First-principles data

We ran r²SCAN on near-interfacial V_O defect with one H atom added, a-Al2O3 on a-InGaZn4O7 (2.2 angstroms inside the InGaZn4O7 (amorphous) from interface 1) (remark: one site in one model; shallow levels aren't counted; the passivant doesn't stay bonded at the defect; includes a wider rearrangement of the stack; its depth differs with its charge) and found that its lowest-formation-energy charge state with the Fermi level at the valence band edge of amorphous InGaZn4O7 is 3 e and its stable defect charge for the Fermi level at the bottom of the conduction band of amorphous InGaZn4O7 is 1 e.

When interstitial O atom in the vicinity of the a-HfO2/a-InGaZn4O7 interface (defect 7.1 Å deep in amorphous InGaZn4O7 from interface 1, attached to 1 In, 1 O and 1 Zn when its charge is 0, to 1 Ga, 1 In and 1 Zn when it is -2) is calculated with r²SCAN (remark: one site in one model; shallow levels aren't counted; the defect moves or rebonds away from this site), the lowest-formation-energy charge state with the Fermi level at the valence band edge of amorphous InGaZn4O7 is 0.00 e and the stable defect charge for the Fermi level at the bottom of the conduction band of amorphous InGaZn4O7 is -2 e.